DFT results

r²SCAN run on amorphous InGaZnO4 cooled from the melt at 270 K/ps, Zn atom (bonded to 3 O; to 4 O without the defect; 2.35 Å from the defect) at an O vacancy holding one H (charge +1; as H on metal; the missing O was bonded to 2 In, 1 Ga and 1 Zn; nearest metals Ga at 1.8 Å, In at 2.2 Å, In at 2.3 Å, Zn at 2.4 Å and In at 3.6 Å) (remark: not checked against measurements; a learned potential made the glass; without the cell's charged background, about 0.2 eV higher per unit of positive charge; with the core hole its sign may differ) finished: initial-state Zn 1s binding-energy shift (relative to its element's mean in the defect-free film) = 0.94 eV, initial-state Zn 1s binding-energy shift (relative to the same atom without the defect) = 0.90 eV
LAK on r2SCAN geometries run on amorphous oxide of In and Zn in the atomic ratio 1:1, O atom (bonded to 3 In and 1 Zn; 3.92 Å from the defect) at an O vacancy holding two H (charge +2; as one H on metal and a hydroxyl; the missing O was bonded to 4 In; nearest metals In at 2.0 Å, In at 2.1 Å, In at 2.4 Å, In at 2.6 Å and In at 3.5 Å) (remark: such values missed their lab check; a learned potential made the glass) finished: quadrupole coupling C_Q of ¹⁷O = -1.71 MHz
ωB97M(2)//PBE0-D3(BJ) run on gas-phase reaction TaF4(SMe) → TaF4 + SMe (remark: not checked against measurements) finished: bond dissociation enthalpy at 298 K = 317.7 kJ/mol
HISS run on oxygen interstitial (O_i) in amorphous In-Zn oxide with In:Zn = 5:1, where at net charge 0 the defect is a peroxide dumbbell, its two O ends bound to In at 2.12/2.19 Å and 2.18/2.42 Å respectively (remark: a learned potential made the glass; not checked against measurements, and a related check on crystals missed; one site in one model) finished: transition level below conduction band (0/-2) = 0.57 eV, transition level above valence band (0/-2) = 2.30 eV
ωB97M-V//PBE0-D3(BJ) run on gaseous TaF (remark: spin-orbit coupling is treated only roughly) finished: energy of the quintet relative to the triplet = 60.7 kJ/mol, energy of the broken-symmetry singlet relative to the triplet = 36.0 kJ/mol
PBE0-D3(BJ)/SMD//B3LYP-D4 run on aqueous reaction H2O + H6N2O2Si2 (SMILES O[Si]1(O)N[SiH2]N1) → Si(OH)3(NHSiH2NH2), 1 mol dm⁻³ in pure water, undissociated forms, no explicit solvent (remark: checked against only a few measurements) finished: Gibbs energy of reaction at 25 °C = -90.3 kJ/mol
harmonic free energies on rev-vdW-DF2 run on N-covered Ru(0001) surface (atomic N adlayer), lateral cell area: 1.02 nm² (remark: rough, and ignores reactions) finished: equilibrium coverage (200 °C, under 10 Pa of N2) = 3.9 per nm², equilibrium coverage (300 °C, under 10 Pa of N2) = 3.9 per nm², equilibrium coverage (400 °C, under 10 Pa of N2) = 3.9 per nm²
transition-state theory on rev-vdW-DF2//r2SCAN+rVV10 run on non-crystalline RuO2 skin on Ru(0001) carrying 3.8 OH groups per nm² (native oxide of ruthenium, modelled), reaction MoCl5 → MoCl4* + Cl* at a full inhibitor layer of bis(dimethylamino)dimethylsilane (bound by SiMe2(NMe2)2 + H* → SiC4H12N* + C2H7N; 1.9 per nm²), 10 Pa gas pressure, 1.57 nm² cell (remark: not checked against measurements; from a constrained structure, not a true saddle; its electronic state is in doubt; one patch of a glass that a learned potential made; other bonds change too; the adsorbed precursor is ionized, so this holds only at about one per cell; with estimated vibrations) finished: log10 of the forward rate per site in s⁻¹, ignoring the reverse reaction (400 °C) = 4.1